compound & space group & system & method & remark & result \\
\hline
aqueous [Ti(C2H5NO2)(OH)3(H2O)2]⁺ & - & distorted octahedral, singlet, ligand bound by 1 carboxyl O, protonated at amine N; ligand, in any protonation state: glycinate & ωB97M-V/SMD//B3LYP-D4 with no outer waters & - & Ti–ligand Wiberg bond order (carboxyl O donor) 0.47; smallest Ti–O(hydroxide) Wiberg bond index (WBI) 0.83; largest Wiberg index between titanium and any coordinated OH⁻ 1.05; smallest Ti–O(water) Wiberg bond index (WBI) 0.22; highest WBI among the Ti–H2O bonds 0.27 \\
Ca2SnGe2 & P4/mbm & relaxed using the r2SCAN functional & LAK + Boltzmann transport with a constant mean free path & not checked against measurements & relative resistivity change in a transverse magnetic field (orbital effect, averaged over three axes, B times mean free path of 100 T nm) 2.0 %; relative resistivity change in a transverse magnetic field (orbital effect, averaged over three axes, B times mean free path of 1000 T nm) 47 %; orbital Δρ/ρ (B ∥ I, three-axis average, Bℓ = 100 T nm) 0.66 %; orbital Δρ/ρ (B ∥ I, three-axis average, Bℓ = 1000 T nm) 14 % \\
PtAl & P213 & freestanding 0.24-nm-thick (100)-oriented thin film, 2 atomic layers, both surfaces Al/Pt-terminated and cut 0.92 Å above the next Al/Pt plane, T = 300 K, transport along the lower-conductivity in-plane <100> direction & PBEsol on rescaled r2SCAN geometries & not checked against measurements & ballistic Landauer conductance per unit width at μ − EF = -0.2 eV 3.99 G₀/nm; ballistic Landauer conductance per unit width at μ − EF = -0.1 eV 4.06 G₀/nm; ballistic Landauer conductance per unit width at μ − EF = +0.1 eV 4.18 G₀/nm; ballistic Landauer conductance per unit width at μ − EF = +0.2 eV 4.22 G₀/nm \\
amorphous InGaZnO4 & - & O atom (bonded to 2 In, 1 Ga and 1 Zn at 1.86 to 2.51 Å), defect-free, quenched sample 4 & LAK on r2SCAN geometries & such values missed their lab check; a learned potential made the glass & NQCC C_Q for ¹⁷O -2.77 MHz \\
the gas-phase reaction Mo(cyclo[CH2CHCHCHCHCHCH])(CO)2 + Si(NH2)4 → MoH(cyclo[CH2CHCHCHCHCHCH])(NHSi(NH2)3)(CO)2 & - & second reactant: a molecular model of an amino group; surface modeled: silicon nitride & transition-state theory with Eckart tunneling on r2SCAN-D4//ωB97X-D3(BJ) & not checked against measurements & base-10 logarithm of the limiting high-pressure rate constant k∞ in cm³ molecule⁻¹ s⁻¹ at 100 °C -16.2; base-10 logarithm of the limiting high-pressure rate constant k∞ in cm³ molecule⁻¹ s⁻¹ at 200 °C -16.0; base-10 logarithm of the limiting high-pressure rate constant k∞ in cm³ molecule⁻¹ s⁻¹ at 300 °C -15.9; base-10 logarithm of the limiting high-pressure rate constant k∞ in cm³ molecule⁻¹ s⁻¹ at 400 °C -15.7 \\
Os2Al3-type Ru2Al3(101), Al termination, smooth bare surface & - & terminated with the top layer 0.60 Å above the next ((Ru)) layer, (1×1) surface cell & LAK + Boltzmann transport & the same calculation in r2SCAN missed its lab check on pure metals & drift-momentum loss fraction 1 − p on electron scattering (specular = 0) 0.911; current-direction-averaged slope of film resistivity versus inverse thickness per surface, thick-film limit 41.29 μΩ cm nm; Δρ·d per surface, thick-film limit, I ∥ [010] 4.93 μΩ cm nm; Δρ·d per surface, thick-film limit, I ∥ [10-1] 77.76 μΩ cm nm; diffuse scattering fraction 1 - p before relaxation (0 for specular scattering) 0.874; thickness-normalized surface resistivity contribution, Δρ·t per surface, thick film, hypothetical perfectly diffuse surface 45.31 μΩ cm nm \\
gaseous BH2F⁺ & - & doublet, cation of: fluoroborane & ωB97X-D3(BJ) & - & Hirshfeld charge q(B) 0.58 e; net charge on each H atom from Hirshfeld population analysis 0.19 e; Hirshfeld charge q(F) 0.05 e; net Hirshfeld spin population at the B site 0.31; unpaired spin population on each hydrogen from Hirshfeld analysis 0.29; net Hirshfeld spin population at the F site 0.12 \\
Σ3 [1-10] asymmetric tilt grain boundary joining the (77-5) and (-1 -1 11) planes in rocksalt TiN & - & - & DFT (PBEsol) & not checked against measurements & W_sep 2.70 J m-2 \\
gaseous Co(CO)(NO)(CNMe) & - & name: carbonyl(methyl isocyanide)(nitrosyl)cobalt & ωB97M-V without VV10//ωB97X-D3(BJ) & not checked against measurements; spin-contaminated & isotropic static electronic polarizability 15.0 Å^3 \\
SiI3N(C(CH3)(NCH3))(CH3) adsorbed on the mixed Ni/Si-terminated NiSi(111) surface & - & - & rev-vdW-DF2 & a lower, chelated state may have been missed; some starts fell apart, so it may be short-lived & largest Si-I bond length inside the adsorbate 2.52 Å \\
bare ruthenium(0001) & - & (diisopropylamino)silane adsorbed on a full inhibitor layer of aniline (bound by aniline → C6H6N* + ½ H2; 1.9 per nm²), cell footprint 1.57 nm² & rev-vdW-DF2//r2SCAN+rVV10 & not checked against measurements & energy change on adsorption of the intact molecule (negative if bound) -2.81 eV \\
GaF3···Si2H6 precursor complex on the gas-phase silylation pathway to Ga(SiH3)F2 + SiH3F & - & multiplicity = 1 & ωB97X-D3(BJ) & - & Si–F separation for the bond created by the reaction 3.08 Å; Mayer bond order of the new Si–F bond made by the reaction 0.03 \\
HPO4(2−) (solvent: water) & - & singlet, protonated at phosphoryl O; ligand, in any protonation state: phosphate & B3LYP-D4/C-PCM with 12 explicit outer waters & - & average number of HBs donated to the outer solvating waters 1; ⟨nHB⟩ accepted from outer-shell waters 9.3 \\
polar orthorhombic (Pca21) ZrO2 with La on 6.25% of the cation sites, Si on 3.12% of the cation sites and compensating vacancies on 1.56% of the O sites & - & stress-free, one quasi-random Zr29La2SiO63 cell, single domain, axis 1 the long one and 3 along the polarization as counted from fluorite & r2SCAN+rVV10 & - & clamped-ion piezoelectric coefficient e33 0.55 C m⁻²; ionic contribution to the piezoelectric coefficient e33 -2.04 C m⁻²; C33 at fixed internal atomic coordinates 420 GPa \\
CoSi & P213 & antisite disorder, long-range order parameter 0.50, where 1 is ordered and 0 random, begun with parallel moments, atoms at rest, averaged over directions, two spin channels in parallel & PBEsol + Kubo-Greenwood & not checked against measurements; spin mixing could raise it; the true value may be far higher, owing to localization; the lattice partly rebuilt itself on relaxing; a cell changed shape, which a film might not allow; not fully relaxed & ρ0 262 μΩ-cm \\
amorphous In-Ga-Zn oxide (In:Ga:Zn = 3:1:1) & - & In atom (neighbours O at 2.06, 2.09, 2.11, 2.13 and 2.16 Å; nearest metal In at 3.20 Å; 2.17 Å from the defect) at an O vacancy (charge +1; the missing O was bonded to 2 In, 1 Ga and 1 Zn; nearest metals Ga at 1.6 Å, In at 2.2 Å, In at 2.3 Å, Zn at 2.6 Å and Ga at 3.2 Å) & LAK on r2SCAN geometries & not checked against measurements; a learned potential made the glass; the structure isn't a minimum in HSE06; it may ionize in a larger cell; the isotropic part lacks core polarization; this form is never the stable one in HSE06 & ¹¹⁵In isotropic hyperfine coupling constant 60.0 MHz; principal value of A(¹¹⁵In) with the smallest magnitude 55.0 MHz; principal ¹¹⁵In hyperfine coupling constant of intermediate magnitude 57.0 MHz; principal ¹¹⁵In hyperfine coupling constant of greatest magnitude 68.0 MHz \\
bare copper(111) & - & bis(cyclopentadienyl)ruthenium adsorbed on a full inhibitor layer of ethanol (bound by EtOH → C2H5O* + ½ H2; 4.7 per nm²), 1.48 nm² supercell, gas pressure 10 Pa & transition-state theory on rev-vdW-DF2//r2SCAN+rVV10 & not checked against measurements; the inhibitors move aside, over an unknown barrier; with estimated vibrations & log10 of the fractional coverage of physisorbed or chemisorbed intact molecules in equilibrium with the gas at 250 °C, not counting reactions -8.8 \\
zinc-blende GeSi & - & La_Si center & DD-RSH-CAM & this method missed its lab check & highest stable defect charge state 1 e; lowest thermodynamically stable charge state -1 e \\
CuI···Si2H6 precursor complex on the gas-phase silylation pathway to Cu(SiH3) + SiH3I & - & multiplicity = 1 & ωB97X-D3(BJ) & - & Si–I separation for the bond created by the reaction 4.11 Å; Mayer bond order of the new Si–I bond made by the reaction 0.02 \\
hexagonal SiC (4H, P6₃mc) containing 7.6×10²⁰ N atoms/cm³ in place of 1.56% of the C atoms & - & ordered array of neutral impurities on quasi-cubic (k) sites, 4 nearest-neighbor Si, pure host's r2SCAN lattice, local symmetry 3m, spin-orbit coupling neglected & r2SCAN meta-GGA & the same calculation in HSE06 missed its lab check; another form is close in energy, and other methods may prefer it & calculated bandgap shift upon doping, measured between the host-like band edges -0.056 eV \\
bare molybdenum(110) & - & bis(2,4-dimethylpentadienyl)ruthenium adsorbed, 1.12 nm² supercell, gas pressure 10 Pa & transition-state theory on r2SCAN+rVV10 & the adsorbed molecule has a nearly broken bond & log10 of the fractional coverage of physisorbed or chemisorbed intact molecules in equilibrium with the gas at 250 °C, not counting reactions 0.0 \\
a-InGaZnO (In:Ga:Zn = 2:1:3) & - & Zn atom (bonded to 4 O; 3.95 Å from the defect) at interstitial H (charge -1; as H on metal; nearest metals In at 1.7 Å, Ga at 2.6 Å, Zn at 2.7 Å, Ga at 2.8 Å and Zn at 3.1 Å) & LAK on r2SCAN geometries & such values missed their lab check; a learned potential made the glass; usually not the lowest form at this charge; includes a lasting rearrangement of the glass & zinc-67 quadrupolar coupling C_Q 24.8 MHz \\
OCH3-covered SiO2(101) in the α-cristobalite phase with an areal density of 4.9 OCH3/nm² & - & reaction OMe* + BuSH → SBu* + MeOH (BuSH = butanethiol), 1.63 nm² supercell, gas pressure 10 Pa & transition-state theory on r2SCAN+rVV10 & this method missed its lab check on sticking probabilities & log10 of the net turnover frequency in s⁻¹ at 150 °C, neglecting competing reactions -20.1; log10 of the net turnover frequency in s⁻¹ at 250 °C, neglecting competing reactions -16.6; log10 of the net turnover frequency in s⁻¹ at 350 °C, neglecting competing reactions -14.2; log10 of the net turnover frequency in s⁻¹ at 450 °C, neglecting competing reactions -12.5 \\
aqueous complex formation ([Zn(H2O)6]^2+ + C4H4O6^2- = [Zn(C4H4O6)(H2O)5] + H2O) & - & ligand, in any protonation state: L-tartrate & r2SCAN-D4/SMD//B3LYP-D4 with 12 explicit outer waters & the same calculation in ωB97M-V/SMD missed its lab check; the method's mean absolute error on like measurements is 1.9 log units & common logarithm of the equilibrium binding constant at 25 °C 6.6 \\
the gas-phase reaction Ir(acac)3 + H2 → IrH(acac)2 + Hacac & - & acac: acetylacetonato & transition-state theory on r2SCAN-D4//PBE0-D3(BJ) & not checked against measurements; oxidative addition wasn't searched & log10 k_eff (s⁻¹) per molecule at 100 Pa co-reactant pressure and 200 °C -13.9; log10 k_eff (s⁻¹) per molecule at 100 Pa co-reactant pressure and 300 °C -10.5; log10 k_eff (s⁻¹) per molecule at 100 Pa co-reactant pressure and 400 °C -8.1 \\
oxidative addition reaction IrH(CO)3 + SiH2Cl2 → IrH2(SiHCl2)(CO)3 in the gas phase & - & - & ωB97M-V//ωB97X-D3(BJ) & this method missed its lab check on transition metals' reaction enthalpies & ΔHr(T = 298 K) -141.5 kJ mol⁻¹; Gibbs free energy of the products relative to the reactants at 100 °C and 1 bar -74.0 kJ mol⁻¹; Gibbs free energy of the products relative to the reactants at 200 °C and 1 bar -55.3 kJ mol⁻¹; Gibbs free energy of the products relative to the reactants at 300 °C and 1 bar -36.6 kJ mol⁻¹; Gibbs free energy of the products relative to the reactants at 400 °C and 1 bar -18.0 kJ mol⁻¹ \\
Ge(110)-H surface & - & reaction H* + H* → H2(g) (recombinative desorption) at two top atoms that surface each other across a trough (Ge-H and Ge-H), cell cross-section 1.36 nm² parallel to the surface & RPBE//r2SCAN+rVV10 & not checked against measurements & overall reaction energy, products separated 1.26 eV; pre-desorption reaction energy (to adsorbed products) 1.27 eV; E_des (product) -0.01 eV \\
single copper adatom on an unsupported perfect monolayer of h-BN & - & - & r2SCAN+rVV10 & not checked against measurements & through-plane migration barrier across the sheet from the landing site 6.47 eV \\
aqueous conversion of [Cu(C2H3O2)(H2O)] (linear, singlet, ligand bound by 1 carboxyl O) to [Cu(C2H3O2)(H2O)2] (T-shaped, singlet, ligand bound by 1 carboxyl O) & - & balanced by liquid water; ligand, in any protonation state: acetate & PBE0-D3(BJ)/SMD//B3LYP-D4 with no outer waters & not checked against measurements & Gibbs energy change under standard-state conditions at 25 °C 4.5 kJ mol⁻¹ \\
isolated He⁰–Al⁰ atom pair & - & lowest-energy state found, with respect to the isolated atoms & scalar-relativistic Hartree-Fock & not checked against measurements & energy relative to the separated atoms at R = 1.2 Å 4.668 eV; energy relative to the separated atoms at R = 1.3 Å 3.307 eV; energy relative to the separated atoms at R = 1.4 Å 2.432 eV; energy relative to the separated atoms at R = 1.5 Å 1.848 eV; energy relative to the separated atoms at R = 1.6 Å 1.439 eV; energy relative to the separated atoms at R = 1.8 Å 0.905 eV \\
the gas-phase dissociation GaMe2Et → GaMeEt + CH3 & - & - & PBE0-D3(BJ)//ωB97X-D3(BJ) & not checked against measurements & 0 K bond dissociation energy 3.11 eV \\
gaseous AsMe2(SMe)⁺ & - & doublet, cation of: (methanethiolato)dimethylarsine & ωB97X-D3(BJ) & - & zero-point energy 3.111 eV \\